Calculated properties

## intermetallic LaAg2Sn2 (space group I4/mmm)
DFT (r2SCAN) results
ρ × λ parallel to the c axis: 27.70 10⁻¹⁶ Ω m²

## intermetallic W4Rh (space group I4/m), lattice parameters set to W4Ag values
DFT (PBEsol) results
ρ × λ parallel to the c axis: 7.314 10⁻¹⁶ Ω m²

## ZnIn2 (space group I4/mcm), on the lattice of AgIn2
DFT (r2SCAN) results
ρ × λ parallel to the c axis: 8.553 10⁻¹⁶ Ω m²

## intermetallic TaZnAl (space group P4/nmm), lattice parameters set to TaAuAl values
DFT (r2SCAN) results
ρ × λ parallel to the c axis: 24.92 10⁻¹⁶ Ω m²

## BaAl3Si (space group I4mm)
DFT (r2SCAN) results
ρ × λ parallel to the c axis: 42.93 10⁻¹⁶ Ω m²

## intermetallic Zr4AlGa (space group I422)
DFT (r2SCAN) results
ρ × λ parallel to the c axis: 10.63 10⁻¹⁶ Ω m²

## TiPdGe (space group P63/mmc)
DFT (PBEsol) results
ρ × λ parallel to the c axis: 4.323 10⁻¹⁶ Ω m²
ν (Hill average): 0.348
longitudinal sound speed in the polycrystalline material: 5.326 km/s
aggregate shear-wave velocity V_S: 2.571 km/s
elastic Debye temperature θ_D: 349.2 K

## intermetallic AlLa2 (space group P4/mmm), lattice parameters set to MgLa2 values
DFT (PBEsol) results
ρ × λ parallel to the c axis: 25.72 10⁻¹⁶ Ω m²

## vanadium monophosphide (space group P-6m2)
r2SCAN+rVV10 results
ρ × λ parallel to the c axis: 23.71 10⁻¹⁶ Ω m²

## intermetallic AgAl5 (space group P-62m)
DFT (r2SCAN) results
ρ × λ parallel to the c axis: 5.673 10⁻¹⁶ Ω m²

## lanthanum aluminum sulfide (La2Al2S) (space group R-3m), lattice parameters set to La2Al2Se values
DFT (r2SCAN) results
ρ × λ parallel to the c axis: 27.35 10⁻¹⁶ Ω m²

## BaAgCuAs2 (space group I-4m2), on the lattice of BaMgCuAs2
DFT (PBEsol) results
ρ × λ parallel to the c axis: 18.25 10⁻¹⁶ Ω m²

## intermetallic Zr4IrGa (space group I422)
DFT (r2SCAN) results
ρ × λ parallel to the c axis: 8.563 10⁻¹⁶ Ω m²

## intermetallic LuCuAl (space group P63mc), lattice parameters set to LuCuSn values
DFT (PBEsol) results
ρ × λ parallel to the c axis: 7.271 10⁻¹⁶ Ω m²

## intermetallic Cd3ZnIn2 (space group P4/mmm)
DFT (r2SCAN) results
ρ × λ parallel to the c axis: 9.643 10⁻¹⁶ Ω m²

## TaAg2Al3 (space group P4mm)
DFT (r2SCAN) results
ρ × λ parallel to the c axis: 19.21 10⁻¹⁶ Ω m²

## intermetallic LuCuSn (space group P63mc)
DFT (r2SCAN) results
ρ × λ parallel to the c axis: 107.9 10⁻¹⁶ Ω m²

## dititanium nitride (space group P-3m1), lattice parameters set to Hf2N values
DFT (PBEsol) results
remark: doubtful: a control may not isolate what it is meant to, or may not be quite as described
ρ × λ parallel to the c axis: 10.30 10⁻¹⁶ Ω m²

## Nb2WMo2 (space group I4/mmm)
DFT (r2SCAN) results
ρ × λ parallel to the c axis: 9.135 10⁻¹⁶ Ω m²

## intermetallic TiAl4 (space group R-3m)
DFT (r2SCAN) results
ρ × λ parallel to the c axis: 28.29 10⁻¹⁶ Ω m²

## MgIr2Sn2 (space group P-3m1)
DFT (r2SCAN) results
ρ × λ parallel to the c axis: 19.96 10⁻¹⁶ Ω m²

## CaMgGe2Al (space group I-4m2)
DFT (PBEsol) results
ρ × λ parallel to the c axis: 8.868 10⁻¹⁶ Ω m²

## barium ruthenium telluride (BaRuTe) (space group P-6m2)
LDA (VWN) results
ρ × λ parallel to the c axis: 250.3 10⁻¹⁶ Ω m²

## intermetallic Sc3Ga (space group I4/mmm)
DFT (PBEsol) results
ρ × λ parallel to the c axis: 12.24 10⁻¹⁶ Ω m²

## intermetallic AgLaSn (space group P63/mmc), lattice parameters set to MgLaSn values
DFT (r2SCAN) results
ρ × λ parallel to the c axis: 53.52 10⁻¹⁶ Ω m²

## intermetallic YAgGa (space group P63/mmc)
DFT (r2SCAN) results
ρ × λ parallel to the c axis: 7.678 10⁻¹⁶ Ω m²

## intermetallic Sc3Pd2Au (space group P4/mmm), lattice parameters set to Sc3Pd2Ni values
DFT (PBEsol) results
ρ × λ parallel to the c axis: 8.595 10⁻¹⁶ Ω m²

## calcium copper zinc boride (CaCu2Zn2B) (space group P4/mmm)
DFT (r2SCAN) results
ρ × λ parallel to the c axis: 33.91 10⁻¹⁶ Ω m²

## tungsten aluminum antimonide (W2AlSb3) (space group P-4m2)
DFT (r2SCAN) results
ρ × λ parallel to the c axis: 33.66 10⁻¹⁶ Ω m²

## AlB2-type titanium diboride (space group P6/mmm)
DFT (r2SCAN) results
ρ × λ parallel to the c axis: 26.29 10⁻¹⁶ Ω m²

## intermetallic MgGa5 (space group R32)
DFT (PBEsol) results
ρ × λ parallel to the c axis: 6.995 10⁻¹⁶ Ω m²

## LaYSbO2 (space group I4mm)
DFT (r2SCAN) results
ρ × λ parallel to the c axis: 7467 10⁻¹⁶ Ω m²